UAs [#194], initial structure: NiAs type / GGA-PBEsol (remark: without LO-TO splitting) / ω_max(Γ) 186 cm^-1
Zr₂Hf₂O [#123] / SevenNet-0 (machine-learned potential) (remark: without LO-TO splitting) / ω_max(Γ) 316 cm^-1
In₂YNaBr₆ [#146] / PET-OMat-S (machine-learned potential) (remark: without LO-TO splitting) / ω_max(Γ) 175 cm^-1
SnZnAu₂S₄ [#121] / PET-MAD-S 1.6 (machine-learned potential) (remark: without LO-TO splitting) / ω_max(Γ) 309 cm^-1